InGaZnO$_4$ (amorphous, quench rate = 3 K/ps), In atom (neighbours O at 2.07, 2.11 and 2.18 Å; H at 1.70 Å; nearest metal Ga at 3.32 Å; 1.7 Å from the defect) at interstitial H (charge -1; as H on metal; nearest metals In at 1.7 Å, Zn at 2.5 Å, Ga at 2.7 Å, Ga at 2.7 Å and Ga at 3.6 Å) | LAK ΔSCF on r2SCAN geometries (remark: not checked against measurements; a learned potential made the glass; usually not the lowest form at this charge; includes a lasting rearrangement of the glass; without the cell's charged background, about 0.2 eV higher per unit of positive charge) | In 3d core-level shift (CLS) from the mean In binding energy in the pristine film 0.54 eV